Simulation summary

Q: What does DFT (LDA) give for a free-standing 2D crystal of SnI₂ (keeping the GeI₂ lattice)?
A: The conduction band minimum below the vacuum level is 3.3 eV.

Task: estimate the DFT-PBE result for a free-standing 2D crystal of Zn₂NCl (remark: doubtful).
Answer: conduction band minimum below the vacuum level 3.6 eV

Task: estimate the DFT (LDA) result for a free-standing 2D crystal of HfSeTe (remark: doubtful).
Answer: conduction band minimum below the vacuum level 5.5 eV

Task: estimate the DFT-PBEsol result for a free-standing 2D crystal of As₂Se₃ (uniaxial strain of +2.4% parallel to the shortest primitive vector).
Answer: conduction band minimum below the vacuum level 4.7 eV

Task: estimate the PBEsol+D3(BJ) result for a sheet of SnGeBi4Te8 (remark: doubtful).
Answer: conduction band minimum below the vacuum level 5.0 eV

Task: estimate the WC result for a sheet of GeSnSe4.
Answer: conduction band minimum below the vacuum level 5.6 eV

Q: What does DFT-r2SCAN give for a sheet of Ga2SeS (-0.5% biaxial strain in its plane) (remark: doubtful)?
A: The conduction band minimum below the vacuum level is 3.6 eV.

Task: estimate the DFT-HSE06 result for a free-standing 2D crystal of Bi₂MnSe₂Te₂.
Answer: conduction band minimum below the vacuum level 4.4 eV

Q: What does rSCAN give for a free-standing 2D crystal of AlAuSe₂ (biaxial strain ε∥ = +0.75%) (remark: doubtful)?
A: The conduction band minimum below the vacuum level is 4.7 eV.

Task: estimate the HSE06@PBE result for a sheet of Sb2Se2Te (+2.25% uniaxial strain in its plane, at right angles to a shortest lattice vector, other dimensions held).
Answer: conduction band minimum below the vacuum level 4.7 eV

Q: What does DFT-PBEsol give for a free-standing 2D crystal of BiAsSe₂Te (keeping the BiSbSe₂Te lattice) (remark: doubtful)?
A: The conduction band minimum below the vacuum level is 5.1 eV.

Task: estimate the DFT-PBEsol result for a free-standing 2D crystal of Sn₂Ge₂P₂IBr (remark: doubtful).
Answer: conduction band minimum below the vacuum level 4.3 eV

Task: estimate the DFT-PBEsol result for a free-standing 2D crystal of PtSe₂ (biaxial strain ε∥ = -0.75%).
Answer: conduction band minimum below the vacuum level 4.3 eV

Task: estimate the r2SCAN+D3(BJ) result for a free-standing 2D crystal of Ga₅InTe₆.
Answer: conduction band minimum below the vacuum level 3.5 eV

Q: What does DFT-PBEsol give for a sheet of MoSe2?
A: The conduction band minimum below the vacuum level is 3.8 eV.

Task: estimate the DFT-PBE result for a free-standing 2D crystal of SbScSeTe₂ (remark: doubtful).
Answer: conduction band minimum below the vacuum level 3.5 eV

Task: estimate the DFT-PBEsol result for a free-standing 2D crystal of Pb₂SSe (biaxial strain ε∥ = +1.5%) (remark: doubtful).
Answer: conduction band minimum below the vacuum level 3.3 eV

Task: estimate the DFT-PBEsol result for a free-standing 2D crystal of BiSb₃Se₂Te₄ (uniaxial ΔL/L0 = -0.8% along the in-plane direction orthogonal to a shortest lattice vector).
Answer: conduction band minimum below the vacuum level 4.3 eV

Q: What does DFT-PBEsol give for a free-standing 2D crystal of PtZrS₂Se₂ (uniaxial strain of +3% parallel to the shortest primitive vector) (remark: doubtful)?
A: The conduction band minimum below the vacuum level is 5.2 eV.

Task: estimate the DFT-PBE result for a free-standing 2D crystal of Ga₄Se₃Te₃ (keeping the Sb₄Se₃Te₃ lattice) (remark: doubtful: a control may not isolate what it is meant to, or may not be quite as described).
Answer: conduction band minimum below the vacuum level 5.0 eV

Task: estimate the HSE06@PBE result for a free-standing 2D crystal of GeTe.
Answer: conduction band minimum below the vacuum level 3.1 eV

Q: What does DFT-HSE06 give for a sheet of PbO?
A: The conduction band minimum below the vacuum level is 1.8 eV.

Task: estimate the DFT-r2SCAN result for a sheet of GeGaSbTe4 (remark: doubtful).
Answer: conduction band minimum below the vacuum level 5.1 eV

Task: estimate the DFT (LDA) result for a free-standing 2D crystal of PtSnSe₄ (biaxial strain ε∥ = -1%).
Answer: conduction band minimum below the vacuum level 4.9 eV